First-principles data

formula  case  theory  remark  BE(Mo 3d5/2) relative to the Fermi edge with single-line experimental calibration [eV]  Mo 3d5/2 core-level shift with respect to the substrate line [eV]  ΔBE_initial(Mo 3d5/2) vs. substrate peak [eV]  Mo 3d5/2 final-state shift vs. the substrate line [eV]
bare Mo(110)  surface Mo atom (bonded to 10 Mo, and to N of the adsorbate; 0.2 Å above the adsorbate-free surface's top heavy atom; one of 2 alike) beside intact adsorbed Hf(NMe2)4, coverage 0.89 per nm²  r2SCAN ΔSCF on r2SCAN+rVV10 geometries  its lab check passed, but had no case like this  227.82  -0.08  0.03  -0.11